When VPtS2Se2 [P-3m1, trigonal] is calculated with PBE+D3(BJ), the energy of formation is -0.5 eV per atom.
When PbHf3Se8 [Cmmm, orthorhombic] is calculated with r2SCAN (remark: doubtful: it includes the strain energy of another functional's geometry), the energy of formation is -1.1 eV per atom.
We ran SCAN on GaAlP2 [P3m1, trigonal] and found that its energy of formation is -0.6 eV per atom.
When Fe2Mn [I4/mmm] is calculated with r2SCAN (remark: doubtful: it includes the strain energy of another functional's geometry), the energy of formation is 0.5 eV per atom.
When a sheet of HfSeTe is calculated with PET-OMat-S (machine-learned potential), the energy of formation is -1.1 eV per atom.
We ran r2SCAN on Pb2ZrTiO6 [R3m, rhombohedral] (remark: doubtful: it includes the strain energy of another functional's geometry) and found that its energy of formation is -2.6 eV per atom.
When WMoS2Se2 [Pm, monoclinic] is calculated with rev-vdW-DF2 (remark: doubtful: it includes the strain energy of another functional's geometry), the energy of formation is -0.8 eV per atom.
We ran PBE+D4 on InGa2AlAs4 [R3m] (remark: doubtful: it includes the strain energy of another functional's geometry) and found that its energy of formation is -0.3 eV per atom.